Relaxed structures from a DFT study of a Si dangling bond (backed by two Si and one Ge, a centre of the Pb family) near the interface of SiO2 on Si0.5Ge0.5(001) strained to Si

They can include metastable forms and reference structures, such as a clean host or a free molecule. Learned potentials proposed many of the starting structures, and made any amorphous part.

A reaction's end (Ge44H6O69Si89, charge +1, net moment 1 μB), relaxed in r2SCAN:
208
Lattice="10.8886 0 0 0 10.8886 0 0.5626 0.159 30.5215" pbc="T T T"
O 2.859 8.158 0.136
O 8.374 2.666 0.257
Si 4.39 4.145 0.612
Si 1.685 7.082 0.572
Si 3.934 9.319 0.612
Si 1.311 1.23 0.688
Si 7.495 7.342 0.749
Si 9.13 9.101 0.73
Si 7.279 1.538 0.753
Si 9.444 3.784 0.83
Si 2.798 5.394 1.862
Ge 5.618 8.225 1.935
Ge 5.711 2.796 2.037
Si 8.307 5.493 1.994
Ge 0.131 8.229 1.953
Si 2.808 10.876 1.994
Si 8.279 10.817 2.113
Ge 0.11 2.632 2.162
Ge 4.216 1.384 3.349
Ge 4.203 6.761 3.295
Si 1.534 4.079 3.384
Ge 9.712 6.789 3.42
Si 1.487 9.547 3.413
Ge 9.624 1.265 3.543
Si 7.014 4.152 3.46
Si 6.878 9.548 3.475
Si 2.873 8.171 4.739
Si 2.888 2.761 4.787
Ge 0.173 5.393 4.846
Ge 5.556 5.432 4.827
Si 8.307 8.187 4.793
Si 8.32 2.76 4.851
Ge 0.146 10.805 4.922
Ge 5.531 10.895 4.865
Ge 1.549 1.376 6.216
Ge 6.965 1.387 6.241
Si 4.198 4.079 6.23
Si 9.666 4.064 6.248
Ge 1.571 6.807 6.209
Ge 6.974 6.817 6.216
Si 4.153 9.508 6.208
Si 9.615 9.482 6.264
Si 2.875 5.415 7.647
Si 8.303 5.403 7.621
Ge 0.153 8.164 7.641
Ge 5.571 8.207 7.626
Si 2.842 10.851 7.63
Si 8.295 10.863 7.646
Ge 0.162 2.739 7.663
Ge 5.588 2.769 7.66
Ge 4.184 1.354 9.015
Ge 9.655 6.761 9.026
Si 1.516 9.522 9.044
Si 6.944 9.542 9.038
Ge 9.642 1.348 9.063
Si 1.553 4.07 9.053
Si 6.991 4.09 9.06
Ge 4.213 6.801 9.059
Si 8.285 8.158 10.383
Si 2.897 2.741 10.461
Si 8.313 2.751 10.48
Ge 5.613 5.415 10.484
Ge 11.038 5.376 10.457
Si 2.861 8.202 10.455
Ge 11.033 10.84 10.481
Ge 5.563 10.89 10.45
Ge 1.55 6.771 11.844
Si 9.564 9.493 11.788
Ge 1.572 1.347 11.867
Ge 6.916 1.406 11.879
Si 4.23 4.074 11.879
Si 9.678 4.059 11.889
Ge 7.025 6.802 11.881
Si 4.2 9.544 11.85
Ge 10.899 8.088 13.16
Ge 5.616 8.24 13.229
Si 8.207 10.802 13.187
Ge 11.084 2.725 13.286
Si 2.913 5.412 13.276
Si 8.363 5.405 13.313
Si 2.946 10.899 13.324
Ge 5.576 2.797 13.391
Si 1.329 9.572 14.391
Ge 9.59 1.26 14.5
Ge 4.318 6.813 14.636
Si 1.614 4.065 14.674
Si 6.924 9.543 14.709
Si 7.043 4.135 14.771
Ge 9.658 6.772 14.794
Ge 4.232 1.379 14.861
H 1.845 8.359 15.293
Si 10.911 10.742 15.874
Si 8.396 2.653 16.007
Ge 11.184 5.399 16.123
Si 8.261 8.218 16.115
Si 3.046 2.962 16.231
Ge 5.845 5.689 16.167
Si 3.128 8.096 16.253
Ge 5.604 10.837 16.273
O 1.065 0.915 16.544
Si 10.111 3.622 17.273
Si 4.274 4.532 17.393
Si 9.463 9.718 17.39
Si 7.344 1.137 17.463
Si 1.905 6.516 17.502
Si 3.792 9.864 17.54
Si 0.823 1.992 17.736
O 2.327 2.619 17.717
Ge 6.912 7.208 17.815
O 8.452 10.899 17.93
O 3.096 5.513 18.005
O 5.075 3.87 18.634
H 9.678 4.018 18.623
O 10.088 8.939 18.683
O 6.908 1.976 18.79
O 1.155 7.134 18.799
Si 5.255 8.628 18.861
O 11.223 1.165 19.033
Si 6.389 3.371 19.424
O 7.576 4.484 19.422
O 9.601 6.421 19.463
Si 10.673 7.647 19.483
Si 8.023 6.037 19.68
O 5.969 9.852 19.721
O 4.695 7.573 20.002
Si 10.96 1.221 20.631
O 5.913 3.105 20.925
O 9.372 1.181 21
O 11.049 8.128 20.975
O 0.729 2.599 21.125
Si 5.668 10.412 21.221
O 4.679 0.798 21.285
O 7.78 6.326 21.266
O 0.736 10.766 21.26
O 3.308 2.998 21.496
Si 4.552 7.685 21.62
Si 4.751 2.347 21.753
O 7.07 10.895 21.836
O 1.612 4.971 21.884
Si 10.959 9.44 21.921
Si 1.822 3.353 22.04
O 3.033 7.29 22.004
O 4.957 9.202 22.042
Si 8.62 0.267 22.124
O 9.382 9.728 22.17
O 5.516 6.66 22.407
Si 7.006 6.115 22.684
Si 2.337 6.078 22.818
O 6.988 4.559 23.153
O 5.222 2.523 23.295
O 0.81 9.162 23.321
O 1.551 2.815 23.536
O 8.745 0.998 23.551
O 3.489 5.256 23.609
O 1.338 6.672 23.933
O 7.655 6.981 23.89
Si 6.213 3.507 24.123
H 1.984 3.231 24.289
Si 0.658 8.035 24.468
O 10.001 7.723 24.722
Si 8.1 1.22 25.007
O 7.22 2.578 24.979
Si 3.924 5.129 25.149
O 5.343 4.371 25.181
Si 8.568 7.218 25.205
O 7.199 10.808 25.415
O 2.747 4.217 25.805
O 4.043 6.585 25.826
O 1.324 8.55 25.831
O 9.33 1.43 26.037
O 8.713 5.812 26.018
O 7.969 8.37 26.183
O 5.446 8.84 26.203
H 2.781 10.573 26.303
Si 6.892 9.561 26.412
O 0.774 2.68 26.657
Si 4.553 7.675 26.91
Si 2.131 9.417 26.929
Si 10.171 2.236 27.146
Si 2.05 3.562 27.105
O 9.378 3.615 27.494
Si 8.982 5.193 27.489
O 3.265 8.417 27.56
O 3.146 2.619 27.826
O 5.309 4.17 27.921
O 6.93 10.179 27.919
O 5.426 6.853 28.015
O 1.647 4.766 28.096
O 1.105 9.956 28.068
O 10.204 6.04 28.176
O 5.409 1.468 28.252
O 7.625 5.364 28.349
O 10.37 1.198 28.388
Si 4.591 2.835 28.509
Si 6.037 5.467 28.59
Si 6.176 0.238 28.985
Si 0.595 5.538 29.04
Si 11.024 10.765 29.072
O 9.906 9.746 29.679
O 1.413 6.732 29.77
H 7.757 7.268 29.842
O 5.108 10.222 29.813
O 7.261 0.91 29.975
O 4.43 3.136 30.1
O 10.913 4.487 30.12
H 2.439 2.275 30.195
O 5.758 5.399 30.199
O 0.942 0.312 30.406
